Computed values

[LC-ωPBE-D3(BJ)/SMD//B3LYP-D4 with no outer waters] aqueous conversion of [CrO2(C2O4)(H2O)] (distorted trigonal bipyramidal, singlet, ligand bound by 2 carboxyl O) to [CrO2(C2HO4)(OH)] (tetrahedral, singlet, ligand bound by 1 carboxyl O, protonated at carboxyl O), balanced by liquid water; ligand, in any protonation state: oxalate (remark: not checked against measurements): ΔG°(25 °C) = 2.1 kJ mol⁻¹
[binary-encounter-Bethe (BEB) theory on G0W0 levels//ωB97X-D3(BJ)] gaseous MeCH=NH, name: ethanimine (remark: not checked against measurements): total ionisation cross section σ_ion for 100 eV electrons = 7.49 Å², total ionisation cross section σ_ion for 200 eV electrons = 6.00 Å², total ionisation cross section σ_ion for 500 eV electrons = 3.54 Å², total ionisation cross section σ_ion for 1000 eV electrons = 2.15 Å²
[r2SCAN meta-GGA] GB diffusion of B in the Σ5 (210)[001] symmetric tilt GB of fcc Rh (remark: this method missed its lab check): Arrhenius activation energy for diffusion along [001], including any point-defect formation term = 1.41 eV, Arrhenius activation energy for diffusion along [12̄0], including any point-defect formation term = 1.95 eV, activation energy in the easiest direction minus the bulk value = -0.76 eV, minimum Qgb plus segregation energy, relative to lattice diffusion = -1.95 eV
[TASK on r2SCAN geometries] GaAlAs2 (P-4m2) with Cd on 12.5% of the Al sites (1.4×10²¹ cm⁻³), ordered alloy, periodic array of neutral dopants, at the undoped r2SCAN lattice, no spin-orbit coupling (remark: not checked against measurements): depth of EF below the valence-band edge for rigid undoped-host bands with the same hole count = 0.296 eV, density of states at the Fermi energy for a rigid-band model of the pristine host with equal hole density = 7.4e+21 per eV per cm³
[ωB97M-V/SMD//B3LYP-D4] Hf-O bond breaking in the cluster Hf(OH)₃-OZr(OH)₃, modelling doped or mixed HfO₂, by H₂O₂ in aqueous solution, the O-O bond of H₂O₂ kept intact, 3 extra explicit H2O, [etchant] = 1 M, incoming ligand coordinates to the metal first (remark: this method missed its lab check; the metal has fewer neighbors than in many solids, so may react far more easily than its film; the metal may hold too few waters; ωB97M-V's barriers on metals are below measured ones; forms with a further bridge, which can be much lower, were left out): gas-phase electronic contribution to the activation free energy at 25 °C = 87.4 kJ mol⁻¹, continuum solvation contribution to the Gibbs energy of activation at 25 °C = -36.5 kJ mol⁻¹, ΔZPVE term in ΔG‡ (25 °C) = 3.1 kJ mol⁻¹, ΔH_therm contribution to ΔG‡(25 °C) = -4.3 kJ mol⁻¹, −TΔS contribution to ΔG‡ at 25 °C = 7.3 kJ mol⁻¹
[r2SCAN meta-GGA] Mg atom occupying an Ti site in amorphous Ru₅₀Ti₅₀, mean across local environments, one per site (remark: a learned potential made the glass): Mg Bader charge = 1.55 e, volume of the Bader basin of Mg = 5.1 Å³, Mg magnetic moment = 0 μ_B, d_min(Mg–X), X = any neighbouring atom = 2.57 Å
[rev-vdW-DF2//r2SCAN+rVV10] SiHCl₃-adsorbed slab of hydroxylated β-Ga₂O₃(010) with 5.8 terminal OH and 5.8 bridging OH per nm², non-dissociative adsorption, θ = 0.73 nm⁻² (remark: not checked against measurements; at best metastable, as a reacted form is lower in r2SCAN+rVV10; a bond of the surface opens): adsorption energy (negative if bound) = -1.16 eV
[PBEsol at r2SCAN's lattice] cubic BAs [F-43m], C on As's site next to interstitial H, charge 0, C3v symmetry, local vibrational mode: the 3rd highest of 9, shared by the defect's H and C, 2-fold degenerate: harmonic wavenumber for a supercell of 64 lattice sites with single-k-point sampling = 827 1/cm
[DFT (PBEsol)] C [Fd-3m], Bi migration by the vacancy mechanism, path: the lowest for long-range travel, on C's site, paired with a vacancy of C, charge -1 (remark: depends on the cell's size; the same calculation in r2SCAN missed its lab check): minimum eigenvalue of ΔPij = Pij(saddle) − ⟨Pij(ground state)⟩, averaged over orientations, P being the elastic dipole tensor (positive for expansion) = -29.4 eV, ΔP2 (ΔP1 ≤ ΔP2 ≤ ΔP3), principal values of the saddle-point elastic dipole minus the orientation-averaged ground-state dipole, positive = expansive = 29.8 eV, maximum eigenvalue of the elastic dipole difference P_saddle − ⟨Pgs⟩, with ⟨ ⟩ the average over orientations (positive = expansive) = 49.2 eV
[r2SCAN+rVV10 on rescaled r2SCAN geometries] hexagonal titanium aluminum carbide Ti₂AlC [P6₃/mmc], V_C–F complex, vacancy creation plus F insertion beside 6 Ti, HF dissociating to supply F and give off H₂, removed C at the pure element's chemical potential (remark: not checked against measurements): solution energy without ZPE correction = 1.45 eV, solution energy with zero-point vibrational energy (ZPVE) evaluated at the r2SCAN level = 1.39 eV
[HSE06-D3(BJ) on r2SCAN+rVV10 geometries] parallel bilayer of CdI2-type ZnCl2 on HfS2 midway between AbC AbC and AbC BcA stacking, anion positions in capital letters, lowest plane first, strained to remove the lattice mismatch (remark: not checked against measurements; sensitive to the layer spacing, which this method didn't relax): E − E(AbC AbC) = 19.72 meV per unit cell
[r2SCAN ΔSCF] alpha-aluminium oxide [R3̄c], Hf_Al-C_O pair, charge -1, atom: Hf with 1 C at 1.97 Å and 5 O at 1.99 to 2.18 Å, part of the defect (remark: such values missed their lab check, which had only other elements; the frozen core may make Hf's shifts 10 to 20% too large): Hf 4f binding energy minus that of hafnium substituting for aluminum in charge state +1 = -2.98 eV, initial-state contribution to the Hf 4f core-level shift relative to substitutional Hf on the Al site in charge state +1 = -2.67 eV, final-state relaxation contribution to the Hf 4f BE shift (reference: Hf on the Al sublattice at charge +1) = -0.31 eV